DFT results

Calculations on a vacant arsenic site in gallium arsenide (GaAs) (minimum-energy configuration at every charge state) with DD-r2SCAN yield a lowest principal value of the elastic dipole (positive if it expands the crystal) (charge -1, Fermi level at the valence band top) of -16.6 eV, a middle principal value of the elastic dipole (positive if it expands the crystal) (charge -1, Fermi level at the valence band top) of -16.6 eV and a highest principal value of the elastic dipole (positive if it expands the crystal) (charge -1, Fermi level at the valence band top) of -1.8 eV.
With optB88-vdW//rev-vdW-DF2, we obtain for the reaction AlBrCl2* → AlBrCl* + Cl* on Al-terminated γ-TiAl(110) (remark: this method puts whole depositions too far uphill) a reaction energy (each species adsorbed separately) of 0.15 eV.
Calculations on N_O in amorphous In-Ga-Zn-O (In:Ga:Zn = 1:4:1) (defect charge 0, two Ga–N bonds of 1.89 and 1.89 Å and one Zn–N bond of 2.00 Å) with DFT-r2SCAN (remark: a learned potential made the glass) yield a Bader charge of that N of -1.18 e.
Calculations on a Ga atom (neighbours O at 1.81, 1.83 and 1.91 Å; H at 1.59 Å; nearest metal Zn at 2.87 Å; 1.59 Å from the defect) at an O vacancy holding one H (charge +1; as H on metal; the missing O was bonded to 2 Ga and 1 Zn; nearest metals Ga at 1.7 Å, Zn at 1.8 Å, Ga at 3.0 Å, Zn at 3.5 Å and Zn at 3.5 Å) in amorphous GaZnO_x (Ga/Zn = 1/5) with HSE06 on r2SCAN geometries (remark: such values missed their lab check; a learned potential made the glass; includes a lasting rearrangement of the glass) yield a quadrupole coupling C_Q of ⁷¹Ga of 19.7 MHz and a field-gradient asymmetry η of 0.30.
Calculations on the etch step (*O)3SiF + HF(g) → (*O)2SiF2 + *OH (HF breaking the Si-O back bond) on amorphous SiO2 with 4.1 OH per nm² (at a site where one Si atom starts bonded to F at 1.59, O at 1.60, O at 1.63, O at 1.63 Å, 1.45 nm² cell) with transition-state theory on ωB97M-V//r2SCAN+rVV10 (remark: r2SCAN+rVV10 missed its lab check on barriers; one patch of a glass that a learned potential made; one site of one small amorphous model; the reference surface relaxed to a lower form; the surface is metastable, as it has a lower form) yield a log10 of the rate of crossing the barrier in s⁻¹ (from the gas at 1 Torr, per free site, 25 °C) of -9.0, a log10 of the rate of crossing the barrier in s⁻¹ (from the gas at 1 Torr, per free site, 250 °C) of -4.0, a log10 of the rate of crossing the barrier in s⁻¹ (from the gas at 1 Torr, per free site, 600 °C) of -1.3, a log10 of the rate constant of crossing the barrier in s⁻¹ (from the adsorbed state, 25 °C) of -7.0, a log10 of the rate constant of crossing the barrier in s⁻¹ (from the adsorbed state, 250 °C) of 1.2 and a log10 of the rate constant of crossing the barrier in s⁻¹ (from the adsorbed state, 600 °C) of 5.6.
With rev-vdW-DF2, we obtain for MoI2 adsorbed on Mo(110) with an O precoverage of 6.2 nm⁻² (1.12 nm² of surface per periodic cell) (remark: this method missed its lab check on clean surfaces; the layer rearranges into a higher form than its reference, and a lower one may exist; a bond is so stretched that an adsorbate may be little more than its pieces; an adsorbed state may be short-lived) a change in adsorption energy from the clean surface (positive if weaker) of 1.20 eV.
With HSE06 on r2SCAN geometries, we obtain for the 4H polytype of SiC (P6₃mc) with nitrogen substituted for 2.08% of its carbon atoms (1.0×10²¹ dopants per cm³) (uncharged dopants in a regular array, each on a quasi-cubic site next to 4 silicon atoms, r2SCAN lattice as before doping, 3m symmetry at the dopant, SOC ignored) (remark: not checked against measurements; another form is close in energy, and other methods may prefer it) a shift on doping of the lowest level into which the conduction band edge splits of -0.347 eV, a spectral weight of the lowest level into which the conduction band edge splits of 29 %, a shift on doping of the second-lowest level into which the conduction band edge splits of -0.022 eV and a spectral weight of the second-lowest level into which the conduction band edge splits of 66 %.
Calculations on a Ga atom (bonded to 5 O at 1.88 to 2.05 Å) in amorphous 4:2:3 indium-gallium-zinc oxide (quenched sample no. 5, free of defects) with DFT-r2SCAN (remark: such values missed their lab check; a learned potential made the glass) yield a quadrupole coupling C_Q of ⁷¹Ga of 9.6 MHz and a field-gradient asymmetry η of 0.68.
Calculations on gaseous MoO2(NMe2)⁻ (singlet, anion of: (dimethylamido)dioxomolybdenum) with B2GP-PLYP-D3(BJ)//ωB97X-D3(BJ) yield an electronic energy of the triplet relative to the singlet of 0.44 eV.
With DFT-r2SCAN, we obtain for the O-site F dopant in low-density a-InGaZnO4 (5.24 g/cc) (O site originally coordinated by Ga (1.82 Å), Zn (1.90 Å) and In (2.11 Å)) (remark: a learned potential made the glass; not checked against measurements; one site in one model; in a larger cell the conduction band may take its electrons) a transition level below conduction band (+1/-1) of -0.40 eV.
Calculations on ScNiGe in Pnma (r2SCAN structure, axes b < a < c) with DFT-HSE06 yield a ballistic conductance per area (across the (111) plane) of 0.516 ×10¹⁵ S/m².
With B2GP-PLYP-D3(BJ)//ωB97X-D3(BJ), we obtain for the gas-phase dissociative ionization e⁻ + Mo(C6H6)2 → Mo(C6H6) + C6H6⁺ + 2 e⁻ (remark: not checked against measurements) a thermochemical threshold energy at 0 K of 12.93 eV.
Calculations on Mo5/Rh(111) (lowest-energy 3D or upright configuration) with DFT-PBEsol yield a shortest Mo-Mo distance within the cluster of 2.30 Å, a shortest distance to a surface Rh atom of 2.44 Å, a net Bader charge on the cluster of 1.79 e, a net Hirshfeld spin moment on the cluster of 0.0 μB and an adhesion energy against the free cluster frozen in this shape (positive if bound) of 14.88 eV.
With DFT-r2SCAN, we obtain for Si3N4 in P63/m (β-Si3N4-type structure, in compression along [2-1-10], other stresses relaxed) (remark: the structure may change to another form before the highest stress) a transverse strain (along [0001], at 16% compressive strain) of 3.4 %, a transverse strain (along [0001], at 16.2% compressive strain) of 3.4 %, a transverse strain (along [0001], at 16.5% compressive strain) of 3.5 %, a transverse strain (along [0001], at 17% compressive strain) of 3.7 %, a transverse strain (along [0001], at 17.5% compressive strain) of 3.9 % and a transverse strain (along [0001], at 18% compressive strain) of 4.1 %.
Calculations on an O atom (neighbours In at 2.04 Å (which has 5 O), In at 2.11 Å (5 O), In at 2.15 Å (6 O); 2.53 Å from the defect) at an O vacancy holding two H (charge 0; as two H on metals; the missing O was bonded to 3 In and 1 Ga; nearest metals Ga at 1.8 Å, In at 2.3 Å, In at 2.7 Å, In at 2.7 Å and In at 3.4 Å) in amorphous 3:1:1 indium-gallium-zinc oxide with DFT-r2SCAN (remark: not checked against measurements; a learned potential made the glass; with the core hole its sign may differ) yield an initial-state O 1s binding-energy shift (relative to its element's mean in the defect-free film) of -0.43 eV and an initial-state O 1s binding-energy shift (relative to the same atom without the defect) of -0.82 eV.
Calculations on one H2O molecule in amorphous Si40O70 (SiOₓ, x = 1.75) (site of lowest insertion energy in one supercell, nearest atom of the unperturbed glass 2.71 Å from its center, tightest contact H–O 2.06 Å, thermal motion neglected) with r2SCAN+rVV10 (remark: the glass is a bond-switching model) yield a harmonic wavenumber of the guest with the glass held still (highest mode) of 3780 cm-1, a harmonic wavenumber of the guest with the glass held still (2nd highest mode) of 3680 cm-1, a harmonic wavenumber of the guest with the glass held still (3rd highest mode) of 1590 cm-1, a harmonic wavenumber of the guest with the glass held still (4th highest mode) of 470 cm-1, a harmonic wavenumber of the guest with the glass held still (5th highest mode) of 410 cm-1 and a harmonic wavenumber of the guest with the glass held still (6th highest mode) of 390 cm-1.